Computed values

Task: estimate the transition-state theory on r2SCAN+rVV10 (no better than guessing on published processes) result for the initial uptake of MoOF4 with no inhibitor on Mo(110) (bare) against a-Si₃N₄ terminated by NH₂ at 4.3 per nm² and NH at 4.3 per nm² (under 10 Pa of precursor) (remark: this method missed its lab check on sticking probabilities; first steps on ideal surfaces, not a film's selectivity; one patch of a glass that a learned potential made; the slab has a lower form; this approach missed its lab check on selectivity; uptake on Mo(110) may be too high).
Answer: log10 of the uptake rate on Mo(110) over that on Si3N4 (250 °C) 0.0, log10 of the uptake rate on Mo(110) over that on Si3N4 (400 °C) 0.0 and log10 of the uptake rate on Mo(110) over that on Si3N4 (550 °C) 0.1